Computed values

[r2SCAN] a-InGaZnO4 (low density, 5.24 g/cc), Ga atom (bonded to 4 O; 3.18 Å from the defect) at interstitial H (charge +1; as a hydroxyl; nearest metals Zn at 2.4 Å, In at 2.6 Å, In at 2.9 Å, In at 3.1 Å and Ga at 3.2 Å) (remark: not checked against measurements; a learned potential made the glass; without the cell's charged background, about 0.2 eV higher per unit of positive charge; with the core hole its sign may differ): initial-state contribution to the Ga 1s binding energy shift from the average over Ga atoms in the defect-free film = 0.03 eV, initial-state chemical shift of the Ga 1s XPS binding energy from the same atom's defect-free value = 0.08 eV